Q: What does HSE06 give for the (11-20) surface of rhombohedral Cd2Zn3S3Se2 [R3m, #160] (film 6.0 angstroms in thickness)?
A: The ionization potential is 6.60 eV.

Q: What does SevenNet-0 (machine-learned potential) give for the (111) surface of cubic AuCd3 [Pm-3m, #221] (film 9.8 angstroms in thickness)?
A: The surface energy is 0.40 J/m2.